the gas-phase reaction SnH3(OH) → SnH3 + OH was studied in r2SCAN-D4//PBE0-D3(BJ) (remark: not checked against measurements), where its bond dissociation enthalpy at 298 K equals 364.1 kJ/mol. Within RPBE//rev-vdW-DF2, the surface reaction cyclo[C(CH2CH3)(O)CHCHCHCH](ads) → EtCp(ads) + O(ads) on Rh(111) (remark: not checked against measurements) is found to have a reaction energy (each species adsorbed separately) of -0.77 eV. Within LAK on r2SCAN geometries, cubic SiC (3C, F-43m) doped with 7.6×10²⁰ cm⁻³ As (1.56% of the C sites) (periodic charge-neutral doping, pristine r2SCAN lattice constants, SOC not included) (remark: the same calculation in HSE06 missed its lab check) is found to have an optical effective mass (undoped host with as many electrons in rigid bands) of 0.352 m_e and a unscreened plasma energy (undoped host with as many electrons in rigid bands) of 1.72 eV. the gas-phase reaction LaMe3 → LaMe2 + Me was studied in PBE0-D3(BJ) (remark: not checked against measurements), where its bond dissociation enthalpy at 298 K equals 253.3 kJ/mol and its reaction entropy at 298 K and 1 bar equals 139 J/(mol K). Within rev-vdW-DF2, the reaction AlI3* → AlI2* + I* on Al-terminated θ-CuAl2(001) (remark: this method puts whole depositions too far uphill) is found to have a reaction energy (each species adsorbed separately) of -0.12 eV. The reaction Si-O + HCl → Si-Cl + H-O of one molecule with one Si-O bond in organosilicate glass (SiCOH) with one methyl group to three Si (modelled as Si30C10O55H30) (at one 1.63 Å bond picked for a low product, with the attacked Si bonded to 3 O and 1 C, and the leaving O to 2 Si at an angle of 151° to the bond) was studied in r2SCAN+rVV10 (remark: the glass is a bond-switching model), where its zero-point correction to the energy of the molecule beside the bond before it reacts (relative to the free gas and the empty glass) equals 0.06 eV and its zero-point correction to the reaction energy (from the free gas and the empty glass) equals 0.13 eV. Within optB88-vdW//rev-vdW-DF2, the reaction Al(C2H5)2* + RhCl(CO)2* → Al(C2H5)2Cl* + Rh(CO)2* on the Al/Rh-terminated RhAl(110) surface (remark: the same calculation in rev-vdW-DF2 missed its lab check) is found to have an activation barrier from the separately adsorbed reactants of 0.10 eV. the aqueous [Si(OH)3(BH3)]⁻ → [BH4]⁻ conversion by HF with release of SiF(OH)3 (un-ionized molecules at 1 M in pure water, without explicit solvation) was studied in PBE0-D3(BJ)/SMD//B3LYP-D4 (remark: ωB97M-V favors borates' fluorination far too much, to judge by measurements; the continuum hydrates HF too weakly), where its Gibbs energy of reaction at 25 °C equals -131.3 kJ/mol. Within optB88-vdW//rev-vdW-DF2, the bond scission of adsorbed CH2C(O)CHC(CH)O that gives CH2C(O)CHC(C)O* and H* on ruthenium (0001) (remark: not checked against measurements) is found to have a reaction energy (each species adsorbed separately) of -0.16 eV. Within ωB97X-D3(BJ), gaseous ZnEt (name: ethylzinc) is found to have a zero-point energy of 1.735 eV, a lowest harmonic wavenumber of 188 cm-1 and a highest harmonic wavenumber of 3124 cm-1. charge-compensated Al-doped tetragonal ZrO2 (P42/nmc) with Al on 18.8% of cation sites and vacancies on 4.69% of O sites (stress-free, Zr26Al6O61 SQS supercell, one configuration) was studied in PBEsol (remark: the same calculation in r2SCAN+rVV10 missed its lab check; the tetragonal cell is distorted, and is tetragonal only on average), where its mean static permittivity (at fixed strain) equals 27.2, its lowest principal static permittivity (at fixed strain) equals 21.8, its middle principal static permittivity (at fixed strain) equals 28.2 and its highest principal static permittivity (at fixed strain) equals 31.5. Within r2SCAN+rVV10, a free-standing (101) film of 6 cation layers cut from rutile (P42/mnm) TiO2 (at -2% biaxial strain, bare) (remark: not checked against measurements) is found to have a mean bond length in cation layer 1 (counted from the surface, mean of both faces) of 1.878 Å, a mean bond length in cation layer 2 (counted from the surface, mean of both faces) of 1.931 Å and a mean bond length in cation layer 3 (counted from the surface, mean of both faces) of 1.938 Å.